DFT results

HSE06 run on niobium trialuminide (NbAl3) (Pm-3m) finished: density of electronic states g(E) within roughly 0.2 eV on either side of the Fermi level = 0.466 states/eV per atom, mean carrier speed at the Fermi energy = 5.592 10⁵ m/s
r2SCAN+D4 run on hexagonal InGaO3 (P63/mmc), +1.5% shear strain between [0001] and [11-20] (remark: without LO-TO splitting) finished: highest optical phonon frequency at Γ = 681 1/cm
PET-OMAD-S (machine-learned potential) run on SnP2 (Pa-3) finished: compression modulus = 75 GPa
PBEsol run on Li2AcBSe2S2 (Fmm2) finished: effective mass of electrons = 0.43 m₀
PBEsol run on YCu2Si (P63/mmc) finished: mean atomic volume = 16.1 A^3/atom
EAM (force field) run on Fe4Pd3Pt (C222) finished: Debye temperature from elastic constants = 299.0 K
r2SCAN run on MnCuF6 (R-3) (remark: not the ground state) finished: minimum optical phonon frequency ω_min at the Γ point (imaginary modes negative) = -1343 1/cm
rSCAN run on SnSi7 (P-4m2), (001)-plane biaxial strain: +2.4% finished: mean atomic volume = 22.3 A^3/atom